DFT results

formula & system & theory & remark & result \\
\hline
(2×2)-O/Ru(0001) (0.25 ML, hcp hollow) & surface Ru atom (bonded to 9 Ru, and to C of the adsorbate; 1.2 Å below the adsorbate-free surface's top heavy atom; one of 2 alike) beside reacted GaMe3 (split into CH3Ga (on Ru) and 2 × CH3 (on Ru)), coverage 0.99 per nm² & RPBE ΔSCF on r2SCAN+rVV10 geometries & its lab check passed, but had no case like this; other products may be lower & Ru 3d5/2 binding energy (referenced to the Fermi level, calibrated to one measured line) 279.65 eV; Ru 3d5/2 core-level shift with respect to the substrate line -0.34 eV \\
clean RuAl(110) & surface Ru atom (bonded to 6 Al and 4 Ru, and to Br of the adsorbate; 0.1 Å above the adsorbate-free surface's top heavy atom; one of 4 alike) beside intact adsorbed TiBr4, coverage 1.00 per nm² & r2SCAN ΔSCF on r2SCAN+rVV10 geometries & its lab check passed, but had no case like this; partly dissociated, with a bond stretched by over 18%; its calibration, in a metal, may not carry over; at best metastable, as a reacted form is lower & Ru 3d5/2 binding energy (referenced to the Fermi level, calibrated to one measured line) 278.63 eV \\